Computed values

Compound & Symmetry & Case & Functional & Result \\
\hline
KO3Br & R3m & +4.5% shear strain between [0001] and [11-20] & DFT (PBEsol) & average nearest-neighbor distance 1.910 Å; shortest center-to-vertex distance in the K coordination polyhedron 2.820 Å; largest K–ligand distance in the first coordination shell 3.105 Å \\
ZnPb2O3 & P4/nmm & on the lattice of ZnSn2O3 & rev-vdW-DF2 & average nearest-neighbor distance 2.197 Å; ⟨d⟩ from the Pb site to its 4 NNs 2.304 Å \\
Y2InN3 & P-3m1 & on the lattice of Sc2InN3 & DFT (PBEsol) & average nearest-neighbor distance 2.255 Å; ⟨d⟩ from the Y site to its 6 NNs 2.278 Å \\
TiAl2Ba3O8 & Cm & +1% biaxial strain in the (001) plane, other dimensions held & DFT (PBEsol) & average nearest-neighbor distance 1.983 Å; shortest center-to-vertex distance in the O coordination polyhedron 1.765 Å; largest O–ligand distance in the first coordination shell 2.061 Å \\
ZnGeSn2N4 & I-4 & -2.4% biaxial strain in the (001) plane, other dimensions held & DFT (PBEsol) & average nearest-neighbor distance 1.965 Å; shortest center-to-vertex distance in the Sn coordination polyhedron 2.088 Å; largest Sn–ligand distance in the first coordination shell 2.265 Å \\
Al2GaIn3P6 & P3m1 & +2.25% shear strain between [11-20] and [0001] & DFT (PBEsol) & average nearest-neighbor distance 2.423 Å; shortest center-to-vertex distance in the Al coordination polyhedron 2.354 Å; largest Al–ligand distance in the first coordination shell 2.430 Å \\
tin monoselenide (SnSe) & Fm-3m & on the lattice of BiSe & DFT (PBE) & average nearest-neighbor distance 3.078 Å; ⟨d⟩ from the Sn site to its 6 NNs 3.078 Å \\
PrCuAl3 & I4mm & +2.25% shear strain between [110] and [001] & DFT (PBEsol) & average nearest-neighbor distance 2.536 Å; shortest center-to-vertex distance in the Pr coordination polyhedron 3.091 Å; largest Pr–ligand distance in the first coordination shell 3.415 Å \\
PdSeS & Pca21 & +3% biaxial strain in the (010) plane, other dimensions held & rev-vdW-DF2 & average nearest-neighbor distance 2.325 Å; shortest center-to-vertex distance in the S coordination polyhedron 2.290 Å; largest S–ligand distance in the first coordination shell 2.404 Å \\
GaMn3 & Pm & +1.5% biaxial strain in the (001) plane, other dimensions held & DFT (PBEsol) & average nearest-neighbor distance 2.460 Å; shortest center-to-vertex distance in the Mn coordination polyhedron 2.408 Å; largest Mn–ligand distance in the first coordination shell 2.669 Å \\
CoC2N2S2 & - & free-standing 2D crystal, +6% uniaxial strain in its plane, at right angles to a shortest lattice vector, other dimensions held & DFT (PBE) & average nearest-neighbor distance 1.425 Å; vertical height h between the lowest and highest atoms 2.790 Å; shortest center-to-vertex distance in the N coordination polyhedron 1.182 Å; largest N–ligand distance in the first coordination shell 1.182 Å \\
PbTi3 & P63/mmc & +3.6% biaxial strain in the (0001) plane, other dimensions held & DFT (r2SCAN) & average nearest-neighbor distance 2.967 Å; shortest center-to-vertex distance in the Ti coordination polyhedron 2.945 Å; largest Ti–ligand distance in the first coordination shell 3.216 Å \\
Co3FeY2B4 & C222 & +3.6% uniaxial strain along [001], other dimensions held & DFT (PBEsol) & average nearest-neighbor distance 2.166 Å; shortest center-to-vertex distance in the B coordination polyhedron 1.978 Å; largest B–ligand distance in the first coordination shell 2.010 Å \\
WSSe & - & free-standing 2D crystal, -2% biaxial strain in its plane & DFT (PBE) & average nearest-neighbor distance 2.452 Å; vertical height h between the lowest and highest atoms 3.301 Å; shortest center-to-vertex distance in the W coordination polyhedron 2.413 Å; largest W–ligand distance in the first coordination shell 2.531 Å \\
zirconium mononitride (ZrN) & Fm-3m & on the lattice of InN & DFT (PBE) & average nearest-neighbor distance 2.354 Å; ⟨d⟩ from the Zr site to its 6 NNs 2.354 Å \\
SnSiGe2 & R3m & +1% biaxial strain in the (10-10) plane, other dimensions held & DFT (PBEsol) & average nearest-neighbor distance 2.490 Å; shortest center-to-vertex distance in the Ge coordination polyhedron 2.406 Å; largest Ge–ligand distance in the first coordination shell 2.672 Å \\